Simulation summary

formula	symmetry	system	measured	method	remark	result
MnFe2CoB2	Cm	+1.6% biaxial strain in the (001) plane	-	DFT (PBE)	-	volume 9.0 Å3/atom
CuMoN2	P63/mmc	-	-	DFT (PBE)	doubtful: it includes the strain energy of another functional's geometry	formation energy 0.12 eV per atom
CoNi3Si4	Pm	-	-	PET-OMat-S (machine-learned potential)	-	formation energy -0.50 eV per atom
VPtSSe3	P3m1	-	-	HSE06 hybrid DFT	-	calculated VBM–CBM gap 0.00 eV
SnBiSbTe4	-	2D sheet	-	DFT (PBEsol)	-	VBM depth below vacuum 4.97 eV
K2TaNbO6	P4/mmm	at 10 GPa	KTa0.5Nb0.5O3 (alloy) at ambient pressure: band gap 3.6 eV	DFT (PBE)	-	calculated VBM–CBM gap 1.68 eV
WMo7N8	P-6m2	+0.5% uniaxial strain along [0001]	-	DFT (PBEsol)	-	volume 9.9 Å3/atom
Sr2TiPbO6	I4/m	-	-	DFT (PBEsol)	-	formation energy -2.52 eV per atom